Calculated properties

- MoO2F(a) → MoO2(a) + F(a) on the Mo(110) surface with a preadsorbed oxygen density of 10.7 atoms/nm², 1.12 nm² cell: harmonic transition-state theory on r2SCAN+rVV10//rev-vdW-DF2 (remark: the same calculation in rev-vdW-DF2 missed its lab check on clean surfaces' barriers; the layer rearranges into a higher form than its reference, and a lower one may exist; the layer has a lower arrangement that the search missed; the barrier may be too high, as the path starts above the reactants' lowest state; the surface itself rearranges) log₁₀ of the forward rate constant kf (s⁻¹) at 200 °C -11.6, log₁₀ of the forward rate constant kf (s⁻¹) at 300 °C -7.4, log₁₀ of the forward rate constant kf (s⁻¹) at 400 °C -4.5, log10 of the reverse rate constant in s⁻¹ at 300 °C, per site at unit coverages 2.1
- the reaction SiBrI* → SiBr* + I* on Si-terminated C49-TiSi2(021) (axes a < c < b): harmonic transition-state theory on RPBE//rev-vdW-DF2 (remark: the saddle has no imaginary mode on a rigid slab) log₁₀ of the forward rate constant kf (s⁻¹) at 200 °C 12.0, log₁₀ of the forward rate constant kf (s⁻¹) at 300 °C 12.0, log₁₀ of the forward rate constant kf (s⁻¹) at 400 °C 12.1, log10 of the reverse rate constant in s⁻¹ at 300 °C, per site at unit coverages 3.6
- elementary step *CoH → *Co + *H on the Si-terminated (111) surface of CoSi2: harmonic transition-state theory on optB88-vdW//rev-vdW-DF2 (remark: the same calculation in rev-vdW-DF2 missed its lab check on barriers) log₁₀ of the forward rate constant kf (s⁻¹) at 200 °C 11.4, log₁₀ of the forward rate constant kf (s⁻¹) at 300 °C 11.7, log₁₀ of the forward rate constant kf (s⁻¹) at 400 °C 12.0, log10 of the reverse rate constant in s⁻¹ at 300 °C, per site at unit coverages 10.8
- F atom transfer from adsorbed SiH2F2 to the Si-terminated Mo3Si(110) surface, leaving SiH2F*: harmonic transition-state theory on r2SCAN+rVV10//rev-vdW-DF2 (remark: the same calculation in rev-vdW-DF2 missed its lab check on barriers) log₁₀ of the forward rate constant kf (s⁻¹) at 200 °C 5.2, log₁₀ of the forward rate constant kf (s⁻¹) at 300 °C 6.5, log₁₀ of the forward rate constant kf (s⁻¹) at 400 °C 7.5, log10 of the reverse rate constant in s⁻¹ at 300 °C, per site at unit coverages 11.8, log10 γ at 300 °C, γ = reaction probability per gas-surface collision 0.0